PBEsol+DMFT at 600 K with a fixed double counting, paramagnetic predicts that tetragonal LiTi2Fe2Rh4Sn3 [I4/mmm] (double counting: fixed, bands: pbesol, kelvin: 600) has an Eg (DMFT, paramagnetic) of 0.0 eV, a m*/m_band (DMFT) of 1.68, a coefficient of the T-linear electronic heat capacity per formula unit in DMFT of 32.4 mJ/(mol K²), a largest PM-state long-lived site magnetic moment along one axis calculated with DMFT of 0.65 μ_B and a largest single-axis instantaneous local moment from dynamical mean-field theory of 1.81 μ_B.
r2SCAN+rVV10 predicts that Sr2HgIn [Fm-3m] has an energy released on N2 uptake of 3.20 eV per molecule.
r²SCAN gives cubic Nb7Fe8Sb8 [F-43m] a crystallographic density Dx of 8.20 g cm⁻³, an energy relative to competing phases of 90 meV per atom, a cohesive energy of the solid of 4.62 eV atom⁻¹ and a density of states at the Fermi energy of 0.31 per eV per atom.
r²SCAN gives monoclinic NaSmUO5 [P2_1/c] a crystallographic density Dx of 6.71 g cm⁻³.
r²SCAN predicts that Ca7B2 [C2/m] has a max. atomic moment of 0.04 μ_B, a net magnetization of 0.00 T and a magnitude of the spin polarisation P at the Fermi energy of 0.00 %.
r²SCAN predicts that FeNi2Au [Pmc21] (remark: the magnetic order is undecided) has a net magnetization of 1.10 μ_B/atom.
r2SCAN+U predicts that monoclinic BaFe(AsO4)2 [C2/m] has a calculated smallest direct gap of 0.65 eV.
r2SCAN+U gives trigonal ZnNiFeGaO5 [P3m1] a max. atomic moment of 3.68 μ_B, a net magnetization of 0.24 T and an energy advantage of parallel spin alignment over the best alternative arrangement of -147 meV per magnetic atom.
r²SCAN predicts that triclinic Sn5Si [P-1] has a crystallographic density Dx of 5.31 g cm⁻³, an energy relative to competing phases of 59 meV per atom, a cohesive energy of the solid of 3.44 eV atom⁻¹ and a density of states at the Fermi energy of 0.00 per eV per atom.
QSGW with the vertex predicts that rhombohedral SrSiF6 [R-3m] has a vertex-corrected QSGW band gap of 14.13 eV and a smallest direct gap in vertex-corrected quasiparticle self-consistent GW of 14.13 eV.
GGA-PBEsol gives rutile-type IrO2 an incompressibility of 299 GPa.
r²SCAN gives hexagonal ZrCo2 [P6_3/mmc] a max. atomic moment of 1.63 μ_B, a net magnetization of 0.64 T, a magnitude of the spin polarisation P at the Fermi energy of 37 % and an energy advantage of parallel spin alignment over the best alternative arrangement of 4.1 meV per magnetic atom.
r2SCAN+rVV10 gives triclinic PtRh2Se5 [P-1] a net magnetization of 0.00 μ_B/atom.
r²SCAN gives the (110) surface of FeRu [Pm-3m] a WF of 4.82 eV.
r²SCAN predicts that monoclinic Co3Si5 [C2/m] has a ΔEf of -0.40 eV atom⁻¹.
r2SCAN+DMFT at 600 K with a fixed double counting predicts that VRu3Si2 [P4/nmm] (double counting: fixed, bands: r2scan, kelvin: 600) has a magnetic-ion contribution to the states at the poorer edge of the DMFT gap (0 if there is no gap or a wide band sets it) of 0.00 %.
r²SCAN predicts that triclinic Co2Al2Si3 [P-1] has a ΔEf of -0.31 eV atom⁻¹.
PBEsol+DMFT at 600 K with a fixed double counting, paramagnetic predicts that hexagonal TiMnGe [P-62m] (double counting: fixed, bands: pbesol, kelvin: 600) has an Eg (DMFT, paramagnetic) of 0.0 eV, a largest PM-state long-lived site magnetic moment along one axis calculated with DMFT of 2.10 μ_B and a largest single-axis instantaneous local moment from dynamical mean-field theory of 2.77 μ_B.
r²SCAN gives MoP [Pnma] a ΔEf of -0.61 eV atom⁻¹.
r²SCAN gives orthorhombic Sc4Mg3Ag3 [Amm2] an atomic volume of 21.7 A^3/atom.
r2SCAN+rVV10 gives triclinic ZnSi2Bi2 [P1] a ΔEf of 0.08 eV atom⁻¹.
r²SCAN predicts that the tetragonal NbO2 (110) surface [I4_1/a] has a surface energy of 1.05 J/m^2.
r²SCAN gives orthorhombic NbCu4 [Pmma] a crystallographic density Dx of 9.06 g cm⁻³, an energy relative to competing phases of 14 meV per atom, a cohesive energy of the solid of 4.40 eV atom⁻¹ and a density of states at the Fermi energy of 0.30 per eV per atom.
r²SCAN gives tetragonal Ba3La2Sb4 [P4_1] an atomic volume of 38.3 A^3/atom.